First-principles data

| crystal | case | theory | remark | result |
|---|---|---|---|---|
| double-layer WSSe with AbA BcB stacking order and Se-terminated outer surfaces (planes Se, W, S, S, W, Se) | out-of-plane pressure of 8 GPa, stacking labeled bottom to top, anions in uppercase | LDA | not checked against measurements | E_VBM − E_vac (top side) -4.280 eV; conduction band minimum relative to the top vacuum level -3.775 eV |
| ZrSSe (Se-Zr-S from the bottom) on SnS₂ bilayer in AbC AbC stacking | stacking sequence read from the bottom up, capital letters denote anions, lattice-matched by strain | rev-vdW-DF2 | not checked against measurements | E_VBM − E_vac (top side) -5.975 eV; conduction band minimum relative to the top vacuum level -5.488 eV |
| a bilayer of boron phosphide on MoSSe (Se-Mo-S from the bottom) in AbA Ba stacking | sites lettered from the bottom, anions in capitals, strained to a common lattice | LDA | not checked against measurements | E_VBM − E_vac (top side) -5.341 eV; conduction band minimum relative to the top vacuum level -4.504 eV |
| bilayer of H-MoSeTe (Se-Mo-Te from the bottom) on H-MoSeTe (Te-Mo-Se from the bottom) in AbA CbC stacking | stacking order: bottom → top, anions: uppercase | rev-vdW-DF2 with spin-orbit coupling | not checked against measurements | valence band maximum at the Γ point with respect to the top-surface vacuum level -4.346 eV; layer 1 character of the valence-band maximum (bottom layer = 1) 50 %; layer 2 character of the valence-band maximum (bottom layer = 1) 50 %; conduction band edge at a fraction 0.58 of the path from Γ to K with respect to the vacuum level above the slab -3.736 eV; layer 1 contribution to the CBM (layers counted from the bottom) 50 %; layer 2 contribution to the CBM (layers counted from the bottom) 50 % |
| two-layer HfSSe on ZrS₂ heterostructure in the AbC AcB stacking, with S-Hf-Se sequence from the bottom in the top layer | stacking sequence read from the bottom up, capital letters denote anions, lattice-matched by strain | optB86b-vdW | not checked against measurements | E_VBM − E_vac (top side) -5.848 eV; conduction band minimum relative to the top vacuum level -5.394 eV |
| a CuInP2S6-type monolayer of AgGaP2Se6 | relaxed from a polar start | HSE06 on r2SCAN+rVV10 geometries | not checked against measurements; it has no polar well | VBM at K relative to the vacuum level above -6.002 eV; CBM energy at the Γ point referenced to the top-surface vacuum level -4.158 eV |
| α-In₂Se₃-like monolayer Al₂O₃ | optimized from a polar initial structure, lower metal tetrahedrally and upper metal octahedrally coordinated | r2SCAN | not checked against measurements; another form is lower than the polar one | E_VBM − E_vac (top side) -9.052 eV |
| bilayer heterojunction with a PtS₂ top layer and a polar CuBiP₂S₆ bottom layer | √3×√3/1×1 supercell, twist angle 30°, polar layer strained to match, its polarization pointing toward PtS₂, which is on its Cu side | rev-vdW-DF2 | not checked against measurements | E_VBM − E_vac (top side) -6.097 eV; conduction band minimum relative to the top vacuum level -4.795 eV |